Simulation summary

Crystal  System  Functional  Aluminum-27 nuclear quadrupole coupling eQV_zz/h [MHz]  net spin within the atom's Voronoi cell [electrons]
2H-AlN  defect pair of boron at the aluminum position and boron at the aluminum position, charge +1, spin 1/2, about C1 symmetry, nucleus: Al with 4 N at 1.87 to 1.94 Å, 1.94 Å from the atom with the most spin  r2SCAN on HSE06 geometries  5.18  -0.002